Ag3AlZn7 (#156) / r2SCAN / energy of formation: 0.04 eV per atom
C16H9ClF3N3O2 (#7) / r2SCAN+rVV10 / mean Bader charge (C): 0.32 e / mean Bader charge (H): 0.14 e / mean Bader charge (O): -0.80 e / mean Bader charge (N): -0.81 e / mean Bader charge (Cl): -0.24 e / mean Bader charge (F): -0.68 e